Simulation summary

## orthorhombic Ba$_{6}$Ni$_{3}$O$_{11}$(001) surface (space group Immm, orthorhombic)
r²SCAN results
surface energy γ: 0.34 J m⁻²

## orthorhombic CaIn$_{2}$TiO$_{6}$ (space group Ibca, orthorhombic)
r²SCAN results
volume per atom: 12.7 A^3/atom